Computed values

Ti2W3 [R-3m] was studied in HSE06 hybrid DFT, where its computed band gap equals 0.00 eV.
Al$_6$Cu$_2$RhPt$_3$ [I4mm] ((001) plane strained biaxially by +1%) was studied in r2SCAN meta-GGA, where its computed band gap equals 0.00 eV.
GaBNAs [P$\bar{6}$m2] was studied in HSE06+D3 (remark: doubtful: two programs disagree under rev-vdW-DF2), where its computed band gap equals 0.58 eV.
InAg$_2$Au$_3$ [P$\bar{6}$m2] (strained +2.25% in shear between [11$\bar{2}$0] and [0001]) was studied in HSE06 hybrid DFT, where its computed band gap equals 0.00 eV.
Within HSE06 hybrid DFT, ZnCdMgS$_3$ [R3m] (-1% axial strain in the [11$\bar{2}$0] direction) is found to have a computed band gap of 2.86 eV.
Within GW (G0W0 from r2SCAN), SbSI [P3m1] is found to have a computed band gap of 2.12 eV. Measurements on SbSI (phase not stated) find an optical gap of 1.88 eV (single crystal, light polarized parallel to spontaneous polarization, optical absorption).
PbSrNa$_2$Cl$_6$ [R3] was studied in HSE06 hybrid DFT, where its computed band gap equals 5.38 eV.
Within HSE06 hybrid DFT, Bi$_2$SrBa$_2$ [P$\bar{3}$m1] is found to have a computed band gap of 0.53 eV.
VZrO$_4$ [Pc] was studied in r2SCAN meta-GGA, where its computed band gap equals 0.43 eV.
Within DFT (PBEsol), Ni$_2$Pt$_3$Co$_3$ [Fmmm] is found to have a computed band gap of 0.00 eV.
Within HSEsol, BiZn$_2$BaP [F222] is found to have a computed band gap of 0.00 eV.
Within HSE06 hybrid DFT, Cu$_2$ZrSc$_3$ [P4/mmm] ((001) plane strained biaxially by -1.2%) is found to have a computed band gap of 0.00 eV.
Within DD-RSH-CAM, In2Ga2AlAs5 [Imm2] is found to have a computed band gap of 1.13 eV.
Within r2SCAN meta-GGA, Al$_2$MoTi$_3$ [P4/mmm] (at the lattice parameters of Ti$_3$MoGa$_2$) is found to have a computed band gap of 0.00 eV.
Within HSE06+D3(BJ), ZrOHI [R$\bar{3}$m] (at the lattice parameters of ThOHI) is found to have a computed band gap of 3.41 eV.
Within HSE06 hybrid DFT, PdTiZr [P4/nmm] ((001) plane strained biaxially by -0.8%) is found to have a computed band gap of 0.00 eV.